- diffusion of the pair of substitutional C and a vacancy on N sites along the Σ3 (111)[1-10] symmetric tilt grain boundary in rock-salt TiN: RPBE (remark: not checked against measurements) migration barrier (along [1-10]) 3.65 eV, migration barrier (along [11-2]) 3.65 eV, migration barrier in the easiest direction minus the bulk's -0.48 eV, migration barrier in the easiest direction minus the bulk's, plus the segregation energy -0.62 eV
- bare GaAs(110) surface, neutral Se atom on As's site, cell cross-section 1.35 nm² parallel to the surface: HSE06-D3(BJ)//r2SCAN+rVV10 (remark: r2SCAN+rVV10 missed its lab check; its electronic state is in doubt; may include the trapping of the dopant's carrier) segregation energy from the sixth atomic layer to the top atomic layer (negative if favourable) -0.99 eV, segregation energy from the sixth atomic layer to the second atomic layer (negative if favourable) -0.41 eV, segregation energy from the sixth atomic layer to the third atomic layer (negative if favourable) -0.31 eV, segregation energy from the sixth atomic layer to the fourth atomic layer (negative if favourable) -0.23 eV